DFT results

LaRuIrP2 (P4/nmm), (100) surface, 6.3 Å film / vdW-DF-C09 / density of states within about 0.2 eV of the Fermi level: 0.819 states/eV per atom
calcium rhodium indium germanide (Ca3RhIn3Ge2), (10-10) slab, ~13 Å thick, indexed on the ordered crystal's axes / r²SCAN / density of states within about 0.2 eV of the Fermi level: 0.622 states/eV per atom